Calculated properties

At the r2SCAN level, the 121Sb Mössbauer spectrum of Ag₄SbSe₅ [I4/m, No. 87] shows a Sb isomer shift δ (vs. InSb) of -3.93 mm/s, a Sb Mössbauer quadrupole coupling constant e²qQ of -2.16 mm/s, a zz component of the Sb electric-field-gradient tensor in its principal axis system of 4.94 ×10²¹ V/m² and a quadrupole asymmetry parameter for antimony of 0.00.
At the r2SCAN level, the 121Sb Mössbauer spectrum of Zr₄CSb₂N [P3̄m1, No. 164] shows a Sb isomer shift δ (vs. InSb) of 0.64 mm/s, a Sb Mössbauer quadrupole coupling constant e²qQ of 6.86 mm/s, a zz component of the Sb electric-field-gradient tensor in its principal axis system of -15.7 ×10²¹ V/m² and a quadrupole asymmetry parameter for antimony of 0.00.
At the r2SCAN level, the 121Sb Mössbauer spectrum of HfPdSb [Pnma, No. 62] shows a Sb isomer shift δ (vs. InSb) of 2.77 mm/s, a Sb Mössbauer quadrupole coupling constant e²qQ of -4.78 mm/s, a zz component of the Sb electric-field-gradient tensor in its principal axis system of 10.9 ×10²¹ V/m² and a quadrupole asymmetry parameter for antimony of 0.81.
At the r2SCAN+rVV10 level, the 121Sb Mössbauer spectrum of LaMg₂Sb₂ [I4/mmm, No. 139] shows a Sb isomer shift δ (vs. InSb) of 0.65 mm/s, a Sb Mössbauer quadrupole coupling constant e²qQ of -4.41 mm/s, a zz component of the Sb electric-field-gradient tensor in its principal axis system of 10.1 ×10²¹ V/m² and a quadrupole asymmetry parameter for antimony of 0.00.
At the r2SCAN+rVV10 level, the 121Sb Mössbauer spectrum of BiSbF8 [P21/m] shows a Sb isomer shift δ (vs. InSb) of 9.94 mm/s, a Sb Mössbauer quadrupole coupling constant e²qQ of -1.55 mm/s, a zz component of the Sb electric-field-gradient tensor in its principal axis system of 3.53 ×10²¹ V/m² and a quadrupole asymmetry parameter for antimony of 0.32.
According to r2SCAN+rVV10, the 121Sb Mössbauer spectrum of RbMg₄Sb₂As [P4/mmm, No. 123] has a Sb isomer shift δ (vs. InSb) of 0.64 mm/s, a Sb Mössbauer quadrupole coupling constant e²qQ of -1.65 mm/s, a zz component of the Sb electric-field-gradient tensor in its principal axis system of 3.75 ×10²¹ V/m² and a quadrupole asymmetry parameter for antimony of 0.00.
According to r2SCAN+rVV10, the 121Sb Mössbauer spectrum of La₃SbP [Pnma, No. 62] has a Sb isomer shift δ (vs. InSb) of 1.38 mm/s, a Sb Mössbauer quadrupole coupling constant e²qQ of 2.54 mm/s, a zz component of the Sb electric-field-gradient tensor in its principal axis system of -5.80 ×10²¹ V/m² and a quadrupole asymmetry parameter for antimony of 0.39.
According to r2SCAN, the 121Sb Mössbauer spectrum of Eu2ScSbO6 [Fm-3m] has a Sb isomer shift δ (vs. InSb) of 8.89 mm/s and a Sb Mössbauer quadrupole coupling constant e²qQ of 0.00 mm/s.
At the r2SCAN level, the 121Sb Mössbauer spectrum of Sc₄GaC₂Sb [P6̄m2, No. 187] shows a Sb isomer shift δ (vs. InSb) of -0.86 mm/s, a Sb Mössbauer quadrupole coupling constant e²qQ of 15.94 mm/s, a zz component of the Sb electric-field-gradient tensor in its principal axis system of -36.4 ×10²¹ V/m² and a quadrupole asymmetry parameter for antimony of 0.00.
According to r2SCAN+rVV10, the 121Sb Mössbauer spectrum of Ba₂Ca₂BiSbO [I4mm, No. 107] has a Sb isomer shift δ (vs. InSb) of 1.55 mm/s, a Sb Mössbauer quadrupole coupling constant e²qQ of -1.15 mm/s, a zz component of the Sb electric-field-gradient tensor in its principal axis system of 2.62 ×10²¹ V/m² and a quadrupole asymmetry parameter for antimony of 0.00.
At the r2SCAN level, the 121Sb Mössbauer spectrum of Ba3Sb2(PO4)4 [C2/c] shows a Sb isomer shift δ (vs. InSb) of -6.29 mm/s, a Sb Mössbauer quadrupole coupling constant e²qQ of 15.04 mm/s, a zz component of the Sb electric-field-gradient tensor in its principal axis system of -34.3 ×10²¹ V/m² and a quadrupole asymmetry parameter for antimony of 0.20.
According to r2SCAN+rVV10, the 121Sb Mössbauer spectrum of KSr2SbBr8 [P2/m] has a Sb isomer shift δ (vs. InSb) of -9.81 mm/s, a Sb Mössbauer quadrupole coupling constant e²qQ of -2.78 mm/s, a zz component of the Sb electric-field-gradient tensor in its principal axis system of 6.34 ×10²¹ V/m² and a quadrupole asymmetry parameter for antimony of 0.11.
According to r2SCAN, the 121Sb Mössbauer spectrum of Y10Ge3Sb3 [P-62m] has a Sb isomer shift δ (vs. InSb) of 1.66 mm/s, a Sb Mössbauer quadrupole coupling constant e²qQ of -3.99 mm/s, a zz component of the Sb electric-field-gradient tensor in its principal axis system of 9.11 ×10²¹ V/m² and a quadrupole asymmetry parameter for antimony of 0.22.
According to r2SCAN+rVV10, the 121Sb Mössbauer spectrum of Ba₂In₂Bi₂Sb [C2/m, No. 12] has a Sb isomer shift δ (vs. InSb) of 0.82 mm/s, a Sb Mössbauer quadrupole coupling constant e²qQ of -11.98 mm/s, a zz component of the Sb electric-field-gradient tensor in its principal axis system of 27.3 ×10²¹ V/m² and a quadrupole asymmetry parameter for antimony of 0.02.
According to r2SCAN, the 121Sb Mössbauer spectrum of Au₃Sb₂ [P3̄m1, No. 164] has a Sb isomer shift δ (vs. InSb) of -2.08 mm/s, a Sb Mössbauer quadrupole coupling constant e²qQ of 1.02 mm/s, a zz component of the Sb electric-field-gradient tensor in its principal axis system of -2.33 ×10²¹ V/m² and a quadrupole asymmetry parameter for antimony of 0.00.
At the r2SCAN level, the 121Sb Mössbauer spectrum of WNi₆Sb [Pmm2, No. 25] shows a Sb isomer shift δ (vs. InSb) of 3.91 mm/s, a Sb Mössbauer quadrupole coupling constant e²qQ of -0.61 mm/s, a zz component of the Sb electric-field-gradient tensor in its principal axis system of 1.38 ×10²¹ V/m² and a quadrupole asymmetry parameter for antimony of 0.95.
At the r2SCAN+rVV10 level, the 121Sb Mössbauer spectrum of AlSbSe₃ [Cmc2₁, No. 36] shows a Sb isomer shift δ (vs. InSb) of -7.24 mm/s, a Sb Mössbauer quadrupole coupling constant e²qQ of 1.38 mm/s, a zz component of the Sb electric-field-gradient tensor in its principal axis system of -3.16 ×10²¹ V/m² and a quadrupole asymmetry parameter for antimony of 0.79.
At the r2SCAN+rVV10 level, the 121Sb Mössbauer spectrum of Rb₄RhSbCl₁₂ [P4/mmm, No. 123] shows a Sb isomer shift δ (vs. InSb) of 4.16 mm/s, a Sb Mössbauer quadrupole coupling constant e²qQ of 0.03 mm/s, a zz component of the Sb electric-field-gradient tensor in its principal axis system of -0.062 ×10²¹ V/m² and a quadrupole asymmetry parameter for antimony of 0.00.
At the r2SCAN level, the 121Sb Mössbauer spectrum of CdSb-type ZnSb shows a Sb isomer shift δ (vs. InSb) of 0.00 mm/s, a Sb Mössbauer quadrupole coupling constant e²qQ of -8.86 mm/s, a zz component of the Sb electric-field-gradient tensor in its principal axis system of 20.2 ×10²¹ V/m² and a quadrupole asymmetry parameter for antimony of 0.56.
According to r2SCAN, the 121Sb Mössbauer spectrum of Ti₁₀Ga₃Sb₃ [P6̄2m, No. 189] has a Sb isomer shift δ (vs. InSb) of 2.20 mm/s, a Sb Mössbauer quadrupole coupling constant e²qQ of -4.73 mm/s, a zz component of the Sb electric-field-gradient tensor in its principal axis system of 10.8 ×10²¹ V/m² and a quadrupole asymmetry parameter for antimony of 0.95.
At the r2SCAN level, the 121Sb Mössbauer spectrum of FeSbTe [P2₁/c, No. 14] shows a Sb isomer shift δ (vs. InSb) of -0.47 mm/s, a Sb Mössbauer quadrupole coupling constant e²qQ of 14.29 mm/s, a zz component of the Sb electric-field-gradient tensor in its principal axis system of -32.6 ×10²¹ V/m² and a quadrupole asymmetry parameter for antimony of 0.70.
According to r2SCAN, the 121Sb Mössbauer spectrum of Au4SnSb [F-43m] has a Sb isomer shift δ (vs. InSb) of -5.14 mm/s and a Sb Mössbauer quadrupole coupling constant e²qQ of 0.00 mm/s.
At the r2SCAN level, the 121Sb Mössbauer spectrum of Ti₅Al₂Sb [I4/mcm, No. 140] shows a Sb isomer shift δ (vs. InSb) of 2.37 mm/s, a Sb Mössbauer quadrupole coupling constant e²qQ of -0.87 mm/s, a zz component of the Sb electric-field-gradient tensor in its principal axis system of 1.98 ×10²¹ V/m² and a quadrupole asymmetry parameter for antimony of 0.16.
According to r2SCAN+rVV10, the 121Sb Mössbauer spectrum of Cs₂PtSb₂ [Cmcm, No. 63] has a Sb isomer shift δ (vs. InSb) of 0.03 mm/s, a Sb Mössbauer quadrupole coupling constant e²qQ of -9.79 mm/s, a zz component of the Sb electric-field-gradient tensor in its principal axis system of 22.3 ×10²¹ V/m² and a quadrupole asymmetry parameter for antimony of 0.26.